Simulation summary

crystal & space group & method & remark & mixing energy relative to LaScTa$_{2}$O$_{8}$ and LaScNb$_{2}$O$_{8}$ in the I$\bar{4}$ structure [meV atom⁻¹] \\
\hline
LaScTaNbO$_{8}$ & I$\bar{4}$ & DFT-PBE & doubtful: it includes the strain energy of another functional's geometry & -1.126 \\